Crystal  Symmetry  System  Method  Remark  Result  lab value
ZnIn2SnSb4  I-42m, No. 121  (100) face, 6.4 Å film  HSE  -  computed smallest direct gap 0.645 eV  -
Sr4Ca3Au2  C2/m  neutral Sr vacancy (15-fold site), 27-atom cell, from the pure elements  r²SCAN  -  defect formation energy 1.2 eV  -
2H-AlP  -  (11-20) face, 3.9 Å film  LDA  -  computed band gap 2.2 eV  bulk AlP (F-43m): band gap = 2.45 eV (300 K, indirect)
InAlAsSb  Pmmn, No. 59  (100) face, 7.5 Å film  HSE  doubtful  work function 4.2 eV  -
NbVFe2  P4/mmm, No. 123  neutral vacancy on the vanadium sublattice, 32-atom cell  r2SCAN+rVV10  doubtful  density of states within about 0.4 eV of the Fermi level 0.842 states/eV per atom; spin polarisation near the Fermi level 11.12 %; net spin moment of the cell 21.74 μB; largest spin moment on one atom 2.584 μB  -
Rh7Ga  Fm-3m, No. 225  -  r2SCAN+D3(BJ)-ATM  -  density of states within about 0.4 eV of the Fermi level 0.972 states/eV per atom  -
Sc4AsSe3  I4/mmm  Sb substituting for As, 1 in 4  GGA-PBEsol  -  substitution energy 1.2 eV  -
Ti3Mo3Ge2Si  P-62m, No. 189  (10-10) face, 6.0 Å film  GGA-PBEsol  -  computed band gap 0.0 eV  -